First-principles data

We ran HSE06 on the (010) surface of Rb2P2MnS6 (P21/c) (6.1 Å film) and found that its highest spin moment of any atom is 4.585 μ_B.
We ran r2SCAN on a (010)-oriented surface of sodium nickel oxide (P2₁/c) (6.0 Å slab) and found that its highest spin moment of any atom is 1.502 μ_B.
When OsHCl6 (C2/m) is calculated with PBEsol+SOC, the highest spin moment of any atom is 1.445 μ_B and the maximum absolute local orbital moment is 0.067 μ_B.
When Moᵢ⁰ in K₂MoO₃S (C2/m) (28-atom host supercell) is calculated with PBEsol (remark: doubtful: two programs disagree under PBEsol), the highest spin moment of any atom is 1.006 μ_B.
We ran optPBE-vdW on Oᵢ⁰ in Cs₃FO₄S (P-43m) (36-atom host supercell) (remark: doubtful: differences from other cells or methods may come from unequal k-meshes, smearings or other settings) and found that its highest spin moment of any atom is 1.210 μ_B.
When a (110)-oriented surface of CrO₄Sc (I4₁/amd) (4.8 Å slab) is calculated with r2SCAN, the highest spin moment of any atom is 0.817 μ_B.
When a (11-20)-oriented surface of F₆MnNi (R-3) (9.9 Å slab) is calculated with HISS, the highest spin moment of any atom is 2.772 μ_B.
We ran LDA on V_Y⁰ in CsRbSe₄Y₂ (P-6m2) (32-atom host supercell) and found that its highest spin moment of any atom is 0.483 μ_B.
We ran AM05 on As₂FeLiO₇ (C2) and found that its highest spin moment of any atom is 3.951 μ_B. Experiment gives As2FeLiO7 (C2) an ordered moment of 4.28 μB (for Fe, incommensurate spiral structure, neutron powder diffraction).
We ran HISS on BaCo2F6 (P-31m) and found that its highest spin moment of any atom is 2.755 μ_B.
We ran r2SCAN on Re_Cu in copper(I) tetracyanoborate (P-43m) (1/4 substitution) (remark: doubtful) and found that its highest spin moment of any atom is 0.496 μ_B.
When the (010) surface of CsVSSe2 (P-1) (13.1 Å film) is calculated with HSE12, the highest spin moment of any atom is 1.562 μ_B.
We ran r2SCAN+rVV10 on Li2CoGeS4 (Pc) and found that its highest spin moment of any atom is 2.450 μ_B.
We ran LDA on a nanosheet of rhombohedral chromium(III) chloride (1L) and found that its highest spin moment of any atom is 2.693 μ_B, its magneto-crystalline anisotropy energy per atom (positive values indicate an easy axis) is 0.007 meV per atom, its magnetocrystalline anisotropy energy per unit film area (positive for an easy axis) is 0.029 mJ/m² and its orbital magnetic moment of the most magnetic element is -0.028 μ_B.
We ran r2SCAN on N_O in aluminum niobate (F-43m) (1/16 substitution) (remark: doubtful: differences from other cells or methods may come from unequal k-meshes, smearings or other settings) and found that its highest spin moment of any atom is 0.661 μ_B.
We ran HSE12s on NaTl2CrCl6 (P-3m1) and found that its highest spin moment of any atom is 2.912 μ_B.
We ran r2SCAN on the (010) surface of MnTiVS4 (Cm) (8.1 Å film) and found that its highest spin moment of any atom is 4.392 μ_B.
When I₆NbV (P-31m) is calculated with LDA (remark: doubtful: the moment doesn't fit the electron count, so bands are partly filled on this k-mesh), the highest spin moment of any atom is 2.109 μ_B.
We ran HISS on a (100)-oriented surface of Cr₂F₈MnZn (C2/m) (3.4 Å slab) (remark: not the ground state) and found that its highest spin moment of any atom is 4.380 μ_B.
When Cu4PdO8 (F-43m) is calculated with PBEsol, the highest spin moment of any atom is 0.623 μ_B and the mixing energy relative to Cu₅O₈ and Pd₅O₈ in the F-43m structure is 92.58 meV per atom.
We ran PBEsol on a (100)-oriented surface of Ge₂Pd₂U (I4/mmm) (6.1 Å slab) (remark: not the ground state; doubtful: the result may have an error that comes from the set-up or the analysis) and found that its highest spin moment of any atom is 2.463 μ_B.
When dicalcium manganate (Cmce) is calculated with LDA (remark: not the ground state), the highest spin moment of any atom is 2.566 μ_B. When Ca2MnO4 (K2NiF4 type) is measured, the ordered moment is 2 μB (for Mn, neutron diffraction).
When Cr₂O₆SnZn (R3) is calculated with TASK, the highest spin moment of any atom is 3.080 μ_B.
When a (0001)-oriented surface of americium(III) chloride (P6₃/m) (6.2 Å slab) is calculated with HSE06, the highest spin moment of any atom is 6.059 μ_B.
When CdCs₄F₈Fe (Cmmm) is calculated with LDA, the highest spin moment of any atom is 3.772 μ_B.
We ran LDA on a (001) thin film of iron(II) fluoride (≈10 Å thick, F → Cl substitution at the outermost F sites) and found that its highest spin moment of any atom is 3.668 μ_B.
We ran HISS on Mo₂S₇SeV₂ (P3m1) and found that its highest spin moment of any atom is 1.261 μ_B.
We ran r2SCAN on triuranium octaoxide (Cmmm) and found that its highest spin moment of any atom is 0.834 μ_B.
When H4CoO2Br2 (C2/m) is calculated with PBEsol+SOC, the highest spin moment of any atom is 2.482 μ_B and the maximum absolute local orbital moment is 0.198 μ_B.
We ran HSE06 on a (100)-oriented surface of ClFeO₂Sr (C2/m) (9.5 Å slab) (remark: not the ground state) and found that its highest spin moment of any atom is 4.046 μ_B.
We ran r2SCAN on Pb_Bi (site 3 of 3) in BiO₄Te (P1) (1/8 substitution) and found that its highest spin moment of any atom is 0.175 μ_B.
We ran LDA+U on a nanosheet of Br₆Ca₂Mn (C2/m) (2-layer slab) and found that its highest spin moment of any atom is 4.603 μ_B.